When Li3 Na1 Nb2 O12 Ta2 (Cm) ((001)-plane biaxial strain: +1.5%) is calculated with CHGNet 0.3.0+D3(BJ) (machine-learned potential), the ΔE vs. the undeformed cell is 2.430 meV per atom and the mean in-plane stress σ_∥ (positive = tensile) is 1.642 GPa. We ran PBEsol on Cu1 Ga1 O1 Te1 (P3m1) (P = 1.5 GPa) and found that its V/N is 17.8 Å³/atom. When Ba2ZrTiO6 (P4/mmm) (+1% biaxial strain in the (001) plane) is calculated with PW91 (remark: doubtful), the harmonic mean of the directional hole effective masses is 1.285 mₑ. We ran PBEsol on a two-dimensional structure of Pt1 Se2 (using the PtS2 cell parameters) and found that its mean nearest-neighbour distance is 2.472 angstrom, its distance between the outermost atomic planes is 2.794 angstrom and its mean distance d_avg of the 3 nearest atoms from the Se site is 2.472 angstrom. We ran rSCAN on PdCu2Sn (P-6m2) and found that its density of states within about 0.2 eV of the Fermi energy is 0.435 states/eV per atom and its mean magnitude of the group velocity on the Fermi surface is 7.874 10⁵ m/s. We ran PBE+U on Cu1 Gd3 Mg8 Zn6 (P-62m) and found that its total magnetic moment per atom is 0.41 Bohr magnetons per atom. When unstrained O1 Sr1 (Fm-3m) is measured, the band gap is 5.7 eV. We ran B3PW91 on O1 Sr1 (P6_3/mmc) (using the BaO cell parameters) and found that its calculated band gap is 3.99 eV. We ran PBE on Cd1 Mg4 Te5 (R3m) and found that its conduction-band effective mass is 0.15 mₑ. When Hf1 Li8 O6 (R-3) ((0001) biaxial strain, ε_∥ = +2%, ε_⊥ = 0) is calculated with HSE06@PBE, the calculated band gap is 6.82 eV. When O8 V3 Zr1 (C2/m) (uniaxial [010] strain of -1%) is calculated with PBEsol, the maximum first-shell Zr–neighbour separation r_max is 2.069 angstrom and the mean transverse strain ε_trans is 0.368 %. When CuPt-ordered In2AsSb ((11-20) biaxial strain, ε_∥ = +1.6%, ε_⊥ = 0) is calculated with PBEsol, the ΔE vs. the undeformed cell is 5.412 meV per atom and the mean in-plane stress σ_∥ (positive = tensile) is 1.685 GPa. We ran r²SCAN on Co1 O8 Tl1 W2 (P1) and found that its total magnetic moment per atom is 0.33 Bohr magnetons per atom. When orthorhombic HgO is calculated with PBE+D3, the harmonic mean of the directional hole effective masses is 1.260 mₑ. We ran PBEsol on Hf1 N2 W1 (P-6m2) (uniaxial [0001] strain of -1.2%) and found that its V/N is 10.7 Å³/atom. Experimentally, Ge3 V5 (I4/mcm) has a formation enthalpy of -331.8 kJ/mol (tetragonal, 298 K). When Ge3 V5 (I4/mcm) is calculated with PET-OMAD-S (machine-learned potential), the formation energy from the elements is -0.44 eV atom⁻¹. When rutile WO2 is calculated with TPSS, the density of states within about 0.2 eV of the Fermi energy is 0.296 states/eV per atom. We ran PBE on Ba1 Hf2 O6 Sr1 (Fm-3m) ((001)-plane biaxial strain: -3%) and found that its calculated band gap is 3.64 eV. When LiCu4BiO4 (C2) is calculated with PBEsol (remark: without LO-TO splitting), the top zone-centre optical mode is 609 cm⁻¹. When Hf1 O4 Zr1 (P-4m2) ((001) biaxial strain, ε_∥ = +2%, ε_⊥ = 0) is calculated with PBE, the mean nearest-neighbour distance is 2.089 angstrom, the shortest Hf–neighbor distance in the first coordination shell is 2.084 angstrom and the maximum first-shell Hf–neighbour separation r_max is 2.084 angstrom. We ran PBEsol on SnGe3O8 (Cmmm) and found that its calculated minimum vertical band gap is 1.132 eV. When In3AlNAs3 (P3m1) is calculated with PBEsol (remark: without LO-TO splitting), the top zone-centre optical mode is 678 cm⁻¹. We ran PBE on Al2AsSb (P3m1) and found that its elastic tensor component C33 is 121.3 GPa, its elastic tensor component C44 is 26.42 GPa, its isotropic Poisson ratio (VRH) is 0.259, its empirically predicted hardness H_V is 4.884 GPa, its isotropic aggregate V_P is 5.057 km/s and its speed of sound (shear waves, polycrystal) is 2.882 km/s. We ran SCAN on Ga2 In2 S1 Se3 (P3m1) ((0001)-plane biaxial strain: +1%) and found that its harmonic mean of the directional hole effective masses is 0.309 mₑ. We ran PET-MAD-S 1.6 (machine-learned potential) on Li2 Nb1 O6 Ta1 (R3) (P = 12 GPa) and found that its V/N is 10.0 Å³/atom. When CoCu2 (P-3m1) (on the lattice of PtCu2) is calculated with PBE, the mean nearest-neighbour distance is 2.620 angstrom and the mean distance d_avg of the 12 nearest atoms from the Co site is 2.663 angstrom. We ran PBE on Al3P2As (P3m1) and found that its formation energy from the elements is -0.58 eV atom⁻¹. We ran PBEsol on Li2Au3F6 (C2/m) (remark: doubtful: it includes the strain energy of another functional's geometry) and found that its formation energy from the elements is -1.21 eV atom⁻¹. When AlAs (F-43m) is measured, the shear modulus is 44 GPa and the Young's modulus is 116 GPa. We ran PET-OMat-S (machine-learned potential) on rock-salt AlAs (Fm-3m) and found that its G_H is 38.80 GPa, its aggregate Young's modulus Y (VRH) is 98.94 GPa and its E − E_ZB is 290.6 meV per atom. We ran PET-MAD-S 1.6 (machine-learned potential) on Mo1 N2 Nb1 (P-3m1) and found that its G_H is 193.7 GPa, its aggregate Young's modulus Y (VRH) is 478.1 GPa, its elastic tensor component C11 is 469.7 GPa, its elastic tensor component C12 is 175.8 GPa, its elastic tensor component C13 is 202.5 GPa and its elastic tensor component C33 is 629.6 GPa. We ran PET-OMAD-S (machine-learned potential) on Al1 C2 In1 Ti6 (P4/mmm) and found that its min. optical phonon freq. at Γ (imag. as negative) is 130.0 cm⁻¹. When Al3 In2 N1 P4 (R3m) (P = 2 GPa) is calculated with PBEsol, the V/N is 19.7 Å³/atom. As measured, unstrained KTa0.5Nb0.5O3 (alloy) has a band gap of 3.6 eV. When K2 Nb1 O6 Ta1 (P4/mmm) ((001)-plane biaxial strain: +2%) is calculated with GW (G0W0 from PBE), the calculated band gap is 2.53 eV.